Simulation summary

According to DFT-LDA, ordered In0.25Ga0.5Al0.25Sb [P3m1] has a volume of 29.4 Å³/atom. According to r²SCAN, ordered K0.5Rb0.5TlO [Cm] (ε_biax = -1.6% in the (010) plane) has a volume of 24.1 Å³/atom. According to vdW-DF3-opt2, NaYRuH6 [F-43m] (ε_biax = -0.8% in the (111) plane) has a volume of 9.3 Å³/atom. According to PET-MAD-S 1.6 (machine-learned potential), V2W [P-3m1] has a volume of 14.4 Å³/atom.